At the DFT (r2SCAN) level, a Ga atom (bonded to 4 O; 3.59 Å from the defect) at interstitial H (charge -1; as a hydroxyl; nearest metals Zn at 2.5 Å, In at 2.8 Å, Ga at 2.9 Å, In at 2.9 Å and Ga at 3.5 Å) in InGaZnO4 (amorphous, low density, 4.75 g/cm³) (remark: such values missed their lab check; a learned potential made the glass; it may ionize in a larger cell; metals trap two of the electrons, and in HSE06 such forms are almost never as stable as charge +1; includes a lasting rearrangement of the glass) shows a NQCC C_Q for Ga-71 of 12.7 MHz and an EFG asymmetry parameter η of 0.80.